First-principles data

With HSE06 ΔSCF on r2SCAN+rVV10 geometries, we obtain for a C atom (in C2H6In; bonded to 3 H and In; C-In 2.17 Å) of reacted InMe3 (split into C2H6In (on In and P) and CH3 (on P)) on clean InP(110) surface (surface coverage 0.68 nm⁻²) (remark: not checked against measurements; other products may be lower) a core-level C 1s binding-energy shift (relative to C bonded to 3 H and In in gaseous InMe3) of -1.43 eV.
With LAK on r2SCAN geometries, we obtain for an O atom (bonded to 1 Ga and 2 Zn; 3.22 Å from the defect) at an O vacancy with one H 2.4 Å away (charge -1; as H on metal; the missing O was bonded to 1 Ga and 3 Zn; the metals nearest to the vacant site are Zn at 1.6 Å, Ga at 1.8 Å, Zn at 2.0 Å, Zn at 2.5 Å and Zn at 3.5 Å) in amorphous Ga-Zn oxide (Ga:Zn = 1:2) (remark: such values missed their lab check; a learned potential made the glass; metals trap two of the electrons, and in HSE06 such forms are almost never as stable as charge +1) a quadrupole coupling C_Q of ¹⁷O of 5.41 MHz.
Calculations on Mo(acetylacetonato)3 on (110)-oriented Mo with predeposited Al at an areal density of 14.3 atoms/nm² (1.75 nm² cell, acac: acetylacetonate) with RPBE//rev-vdW-DF2 (remark: the same calculation in rev-vdW-DF2 missed its lab check on clean surfaces; it binds differently on the clean surface) yield a change in adsorption energy from the clean surface (positive if weaker) of 2.53 eV.
Calculations on the Ca-B pair (Ca_Ga–B_Ga) in wurtzite gallium mononitride [P63mc, No. 186] (charge 0, spin 1/2, about Cs symmetry, nucleus: Ga with 4 N at 1.95 Å, 3.46 Å from the atom with the most spin) with r2SCAN on HSE06 geometries (remark: the isotropic part lacks core polarization; in a test radical the isotropic part was over 25% off the all-electron value) yield an isotropic ⁶⁹Ga hyperfine coupling a of -11.9 MHz and an axial ⁶⁹Ga hyperfine coupling b (A∥ = a + 2b) of 0.55 MHz.